Computed values

formula	symmetry	system	theory	remark	ΔEf [eV]
SrAu11Cu	P-1, #2	neutral gold vacancy (VAu) (next to 8 Au and 2 Cu), 26-atom supercell, elemental reference states	r²SCAN+SOC	doubtful: it includes the strain energy of another functional's geometry	0.98
Sr6RhPt	P-31c, #163	neutral platinum vacancy (VPt), 32-atom supercell, elemental reference states	DFT (r2SCAN)	-	1.98
Co2AuS4	I41/amd, #141	neutral cobalt vacancy (VCo), 28-atom supercell, elemental reference states	DFT (PBEsol)	-	3.18
Cd6S2SeTe3	P3m1, #156	neutral selenium on the tellurium site (SeTe) (site 1 of 3), 36-atom supercell, elemental reference states	r²SCAN+rVV10	-	-0.53
AuAg12Sn3	Amm2	neutral Ag vacancy (site 6 of 7), 32-atom cell, from the pure elements	DFT (PBEsol)	-	0.77
Ti2TaSi6	C222, #21	neutral silicon vacancy (VSi) (10-fold site), 36-atom supercell, elemental reference states	DFT (PBEsol)	-	3.19
La2AuAl7	P4mm, #99	neutral lanthanum vacancy (VLa) (next to 16 Al), 40-atom supercell, elemental reference states	hybrid DFT (HSE06)	doubtful: it includes the strain energy of another functional's geometry	3.82
BaClBr	Pnma, #62	neutral bromine vacancy (VBr), 24-atom supercell, elemental reference states	SevenNet-l3i5 (machine-learned potential)	-	2.37